DFT results

Formula; Symmetry; System; Method; Remark; p-orbital spin population in the atom's PAW sphere [electrons]
wurtzite GaN; P63mc; Li on Ga's site next to interstitial H, charge 0, spin 1/2, about Cs symmetry, nucleus: N with 3 Ga at 1.94 to 1.98 Å and 1 Li at 2.12 Å, with the most spin; hybrid DFT (HSE06); -; 0.502
MgO (magnesium oxide); Fm-3m; Cu substituting for Mg (Cu_Mg), charge +1, spin 1, about Oh symmetry, nucleus: O with 1 Cu at 2.03 Å and 5 Mg at 2.11 to 2.21 Å, 2.03 Å from the atom with the most spin, mean of 6 alike; hybrid DFT (HSE06); -; 0.132
bixbyite indium oxide; Ia-3; N substituting for O neighboring Ga substituting for In (N_O–Ga_In), charge +3, spin 1, on the In site with 6 O at a mean 2.19 Å, about C1 symmetry, nucleus: O with 1 Ga at 1.97 Å and 3 In at 2.19 to 2.24 Å, 2.99 Å from the atom with the most spin; hybrid DFT (HSE06); the ground state is unsure; 0.022
rutile GeO2; P42/mnm; N on O's site next to a vacancy of O, charge 0, spin 1/2, about C2v symmetry, nucleus: O with 3 Ge at 1.87 to 1.93 Å, 1.87 Å from the atom with the most spin, mean of 4 alike; hybrid DFT (HSE06); this charge is never the stable one; 0.025